Computed values

GGA-PBEsol run on Ga4NP2As (space group #25) finished: formation energy = -0.26 eV per atom
HSE06 hybrid DFT run on Ca6SnPbNF (space group F-43m) finished: formation energy = -1.30 eV per atom